* Zn2SnO4 (space group P4122), Ag on Zn's site, on the 4a site with 6 O neighbours at a mean 2.13 Å: DD-RSH-CAM (remark: this charge state isn't settled) minimum Ag–O interatomic distance in charge state +2 1.98 Å, distance of the Ag atom from the lattice site, charge +2 0.09 Å, minimum Ag–O interatomic distance in charge state +1 2.12 Å, distance of the Ag atom from the lattice site, charge +1 0.07 Å, minimum Ag–O interatomic distance in charge state 0 2.14 Å, distance of the Ag atom from the lattice site, charge 0 0.05 Å
* HfZrO4 (space group P-1), interstitial Ag, an ordered alloy: HSE minimum Ag–O interatomic distance in charge state +3 1.95 Å, minimum Ag–O interatomic distance in charge state +2 2.07 Å, minimum Ag–O interatomic distance in charge state +1 2.13 Å, minimum Ag–O interatomic distance in charge state -1 2.12 Å
* alpha-NbO2 (space group I41/a), interstitial Ag: r²SCAN minimum Ag–O interatomic distance in charge state +1 2.15 Å